DFT results

crystal, system, theory, remark, result
thermal ALD cycle NiCl2 → purge → SiH4 → purge for NiSi on the Ni/Si-terminated (111) surface of NiSi, "doses: 10 Pa for 2 s then 100 Pa for 10 s, with 5 s purges", a mean-field microkinetic model on optB88-vdW//rev-vdW-DF2 (worse than guessing on published processes), "this model missed its lab check; growth from the precursor alone may be false; some by-products' volatility is assumed; a dose's limit may be the assumed depth at some temperatures; near this end, the cycles swing, perhaps falsely, and their mean is taken", "lower bound of the atomic layer deposition temperature window, scanned over 50–400 °C 200 °C"
borophosphosilicate glass with three B and two P to 14 Si (modelled as Si28B6P4O75), "reaction P=O + NH3 → P(NH2)-OH of one molecule with one P=O bond, at one 1.45 Å bond picked for a low transition state, with the attacked P bonded to O at 1.45, O at 1.56, O at 1.57 and O at 1.58 Å, and the double bond's O to P at 1.45 Å, the 1st of 2 such", transition-state theory on r2SCAN+rVV10, not checked against measurements; the glass is a bond-switching model; no tunnelling or back reaction, "lg A at 900 °C (prefactor A in s⁻¹, incl. ZPVE contribution) 11.2"
a-Al2O3 with an OH site density of 7.2 sites/nm², "reaction [C6H5S]* + MoCl5 → Cl* + [C6H5S]MoCl4 at a full inhibitor layer of benzenethiol (bound by PhSH + OH* → C6H5S* + H2O; 2.7 per nm²), less one molecule per cell,, surface cell area 1.11 nm², p = 10 Pa", transition-state theory on HSE06-D3(BJ)//r2SCAN+rVV10, not checked against measurements; an unconfirmed saddle; one patch of a glass that a learned potential made; the slab has a lower form; with estimated vibrations, "Arrhenius activation energy of the reaction from the adsorbed state at 400 °C 0.77 eV; common logarithm of the forward reaction rate coefficient (per second, from the adsorbed state) at 400 °C 7.5; log10 of the reverse rate constant in s⁻¹ at 400 °C 8.4; log10 of the probability of reaction per gas-surface collision at 400 °C 0.0"
"Sn-vacancy defect in suspended monolayer SnS with the puckered, black-phosphorus-like structure", -, DFT-HSE06, one charge is never the lowest in HSE06 (negative U); an unsure charge correction; such values missed their lab check, ε(+/2+) − E_v 0.24 eV; E_c − ε(+/2+) 1.99 eV; position of the +2/+1 defect transition level relative to E_vac -4.97 eV
vacant Ge site near the interface between a pseudomorphic Si0.5Ge0.5 layer and its Si(001) substrate, "at a depth of 7.8 Å in the Si0.5Ge0.5 from interface 1, with 2 Ge + 2 Si as nearest neighbors", DFT-HSE06, one site in one model, net spin moment of the cell at charge -2 0.00 Bohr magnetons; minimum Si–Si distance across the vacancy (q = -2) 2.60 Å
reaction Ir(Me-amd)(CO)* → Ir(CO)* + Me-amd* on Si-terminated IrSi(011) (axes b < a < c), "Me-amd: N,N'-dimethylacetamidinate", harmonic transition-state theory on r2SCAN+rVV10//rev-vdW-DF2, the same calculation in rev-vdW-DF2 missed its lab check on barriers, "log10 of the forward rate constant in s⁻¹ at 200 °C 5.5; log10 of the forward rate constant in s⁻¹ at 300 °C 6.7; log10 of the forward rate constant in s⁻¹ at 400 °C 7.5; log10 of the reverse rate constant in s⁻¹ at 300 °C, per site at unit coverages 6.3"
α-cristobalite SiO2(101) surface with 2.4 OSi(CH3)3 and 2.4 OH groups per nm², "Cl atom (in Cl3Hf; bonded to Hf; one of 3 alike) of the adsorbed product of the step O-H* + HfCl4 → O-HfCl3* + HCl, surface coverage 0.61 nm⁻²", PBEsol ΔSCF on r2SCAN+rVV10 geometries, not checked against measurements; one of several forms of this termination; the product may have lower forms, chemical shift ΔE_b of the chlorine 2p3/2 binding energy relative to chlorine bonded to hafnium in HfCl4 vapour -1.65 eV
"freestanding HfO2 membrane with (011) faces and 8 cation layers, derived from the polar oIII polymorph (Pca2_1)", "polar c axis, 1 NH substituting for O per face in a 37 Å² surface cell", r2SCAN+rVV10, not checked against measurements; includes the effect of the field from its faces' net charge; it may have no barrier to the lower form; only metastable, "surface excess energy per unit area, averaged over the top and bottom surfaces and referenced to the crystal and free NH3 and H2O at 0 K 2.609 J/m²; relative energy (references: monoclinic P21/c bulk, free NH3 and free H2O, 0 K) 800.8 meV per cation; energy relative to the most stable structure found for this film 88 meV per cation"
isolated system of one neutral titanium atom and one neutral tantalum atom, "most stable electronic state found, E = 0 for the dissociated atoms", scalar-relativistic MP2, "not checked against measurements; lacks spin-orbit coupling, which matters here; far from CCSD(T), as second order isn't enough", interatomic potential energy U(r) at r = 1.3 Å 23.53 eV; interatomic potential energy U(r) at r = 1.4 Å 11.30 eV; interatomic potential energy U(r) at r = 1.5 Å 4.505 eV
CHCHCHC* on Rh(211), -, r2SCAN+rVV10//rev-vdW-DF2, the same calculation in rev-vdW-DF2 missed its lab check; the slab's lower magnetic state isn't used, formation energy relative to CH4(g) and H2(g) 3.54 eV
zinc blende AlN with Zn on 33.3% of the cation sites and Ta on 16.7% of the cation sites, "stress-free, one quasi-random Al24Zn16Ta8N48 cell", DFT-r2SCAN, not checked against measurements, a-axis lattice constant 4.523 Å
clean Cu(111), "ordered monolayer of the carboxylic acid C7H6O2 (R-COOH → RCOO* + ½ H2, R = phenyl), coverage 3.64 molecules nm⁻², 1 per surface cell", BEEF-vdW on rev-vdW-DF2 geometries, this kind of calculation missed its lab check; such changes were mostly too negative, work function change upon coating -0.93 eV
amorphous phase of In-Ga-Zn-O with 3:1:1 cation stoichiometry, "O atom (bonded to 4 Zn; 3.02 Å from the defect) at an O vacancy (charge 0; the missing O was bonded to 1 In and 3 Zn; nearest metals In at 1.2 Å, Zn at 2.0 Å, Zn at 2.4 Å, Zn at 2.8 Å and Zn at 3.3 Å)", DFT-r2SCAN, not checked against measurements; a learned potential made the glass; with the core hole its sign may differ, "O 1s binding energy shift without final-state effects, relative to the O average in the defect-free film 0.62 eV; O 1s BE shift (initial state only, same atom, defective minus pristine) 0.24 eV"
amorphous In2O3, "O atom (bonded to 4 In at 2.17 to 2.27 Å), melt-quench model no. 4, without defects", HSE06 on r2SCAN geometries, such values missed their lab check; a learned potential made the glass, ¹⁷O quadrupole coupling constant (C_Q) 2.70 MHz
amorphous phase of In-Ga-Zn-O with 2:2:1 cation stoichiometry, "O atom (bonded to 2 In and 2 Zn at 2.02 to 2.19 Å), melt-quench model no. 8, without defects", DFT-r2SCAN, such values missed their lab check; a learned potential made the glass, ¹⁷O quadrupole coupling constant (C_Q) 1.39 MHz; quadrupolar asymmetry parameter η_Q 0.66
gaseous Pd(PMe3), name: (trimethylphosphine)palladium, binary-encounter-Bethe (BEB) theory on Hartree-Fock orbitals with an ωB97M-V threshold, not checked against measurements; Hartree-Fock's electronic state may differ from DFT's, electron-impact TICS at 8 eV 0.310 Å²; electron-impact TICS at 10 eV 1.06 Å²; electron-impact TICS at 12 eV 2.21 Å²; electron-impact TICS at 15 eV 4.29 Å²; electron-impact TICS at 20 eV 8.49 Å²; electron-impact TICS at 30 eV 14.3 Å²
"Si0.5Ge0.5(100)-(2×1), with one Cl on each dimer atom", "etch step (*Ge)2(*SiCl)GeCl + Cl2(g) → (*Ge)2GeCl2 + *SiCl2 (Cl2 breaking the Ge-Si dimer bond), at the Ge that starts bonded to Cl at 2.16, Ge at 2.44, Ge at 2.45 and Si at 2.47 Å, whose 2.47 Å bond breaks, 1.22 nm² cell", RPBE//r2SCAN+rVV10, "r2SCAN+rVV10 missed its lab check on barriers; a lower path may exist; a state is metallic, and so sensitive to the k-mesh; one random arrangement of the alloy", "activation barrier relative to the adsorbed reactants 1.79 eV; transition-state energy relative to the separated reactants 1.88 eV; E_a (reverse) 2.05 eV; E_a,overall (largest value of later-state energy minus earlier-state energy) 1.88 eV"
polar o-HfO2 co-doped on the cation sublattice with Y (3.12%) and Ta (3.12%), "0 GPa, Hf30YTaO64 quasirandom supercell, single configuration", r2SCAN+rVV10, -, "mean static k value at fixed strain 21.3; ε_11^S (static, a = long axis) 19.0; b-axis static k value at fixed strain 23.2; clamped static relative permittivity along the polar axis c 21.7"
a 4-atom Ag cluster on Ag(111), unreacted with the surface, r2SCAN+rVV10, this method missed its lab check, energy of the heaped or upright form less the flat-lying form 0.58 eV
free-standing 2H-WSe2 ML with Mo at one W site and an H atom adsorbed beside it, -, r2SCAN+rVV10, the same atoms are lower as another defect; not checked against measurements, binding energy of the complex (energy cost of separating the pair) for neutral pair from neutral constituents 0.17 eV
CH2C* ⟶ CHC* + H* at the Si-terminated (011) facet of PtSi (lattice constants b < a < c), -, RPBE//rev-vdW-DF2, not checked against measurements; the surface itself rearranges, reaction energy with each species adsorbed separately -0.20 eV
tetragonal (P42/nmc) ZrO2 with Y on 3.12% of the cation sites and V on 3.12% of the cation sites, "stress-free, one quasi-random Zr30YVO64 cell", DFT-HSE06, not checked against measurements, computed energy band gap (counting any defect levels) 4.36 eV
a-TiO2 with an OH site density of 4.1 sites/nm², "reaction O-[C6H11]* + MoO2Cl2 → O-MoOCl2(O[C6H11])* at a full inhibitor layer of 3-hexyne (bound by hexyne + H* → C6H11*; 2.7 per nm²), less one molecule per cell,, surface cell area 1.46 nm², p = 10 Pa", transition-state theory on optB88-vdW//r2SCAN+rVV10, not checked against measurements; one patch of a glass that a learned potential made; with estimated vibrations, "common logarithm of the forward reaction rate coefficient (per second, from the adsorbed state) at 400 °C 0.8"
interstitial F at the coincidence interface of NiAl(110) with O-terminated α-quartz SiO2(0001), "most stable site, one solute atom per 1.74 nm², matched at 15:8 surface cells, rotated by 30°, SiO2 strained by 2.9% and 0.8%", DFT-r2SCAN, "an idealized interface, with no sites tried inside the SiO2; the partner has distorted", shortest F-Al distance from the solute 1.82 Å; shortest F-O distance from the solute 2.42 Å; shortest F-Ni distance from the solute 2.49 Å; Bader partial charge of the F impurity atom -0.95 e; Voronoi atomic volume of segregated F 12.5 Å^3
post-reaction complex of the ligand exchange HfCl4 + Si2H6 → HfHCl3 + SiH3SiH2Cl in the gas phase, 2S+1 = 1, PW6B95-D3(BJ)//ωB97X-D3(BJ), not checked against measurements, enthalpy relative to the separated reactants at 298 K 80.3 kJ/mol
an adlayer of atomic Cl on Si-terminated NiSi2(111), 1.15 nm² cell, r2SCAN+rVV10//rev-vdW-DF2, not checked against measurements, "adsorbate formation energy averaged over the layer, 0.9 nm⁻², with the chemical potential set by Cl2(g) -2.37 eV; adsorbate formation energy averaged over the layer, 3.5 nm⁻², with the chemical potential set by Cl2(g) -2.30 eV; adsorbate formation energy averaged over the layer, 5.2 nm⁻², with the chemical potential set by Cl2(g) -2.24 eV; adsorbate formation energy averaged over the layer, 7.8 nm⁻², with the chemical potential set by Cl2(g) -2.20 eV"
an adlayer of Al(CH3) on Ir(111), 1.03 nm² cell, optB88-vdW//rev-vdW-DF2, "not checked against measurements; a forced packing, past saturation", "E_form per adsorbate (mean, 11.6 nm⁻², reference states Al(s), CH4(g), H2(g)) -0.77 eV"
"NH3 adsorbed on TiN(111), with a full layer of O in the places of the next N, and H on one O in three", "coverage 1.08 per nm², intact", vdW-DF2, not checked against measurements; an idealized termination, "adsorption energy, defined as E(adsorbate/surface) − E(surface) − E(free adsorbate) -0.58 eV"
a regular Si-O bond near the interface of amorphous HfO2 on amorphous SiO2, "1.3 Å into the amorphous SiO2 from interface 1, total charge 0, reaction: Si-O + HF → Si-F + H-O", DFT-r2SCAN, "one path at one site in one model; an end point may not be fully relaxed; more than one step, with one saddle converged; the path dips below its start; not checked against measurements", forward barrier height 1.30 eV
NH2 on Al/Rh-terminated RhAl(110), -, rev-vdW-DF2, -, net QTAIM charge on the adsorbate -0.63 e; work function change upon adsorption at one adsorbate per 1.01 nm² -0.42 eV; maximum harmonic vibrational wavenumber of the adsorbate 3442 cm⁻¹
gaseous CHClBrI⁺, "doublet, rearranged, cation of: bromochloroiodomethane", ωB97X-D3(BJ), -, vibrational zero-point energy 0.506 eV; lowest normal-mode frequency (harmonic) 160 cm⁻¹; highest harmonic vibrational frequency 3208 cm⁻¹
Nb_Mo with an adjacent Te vacancy in freestanding single-layer 2H-MoTe2, -, DFT-HSE06, -, favored charge state with the Fermi energy at the gap centre -1 e; most positive stable charge state 0.00 e; q_min (stable charge states) -1 e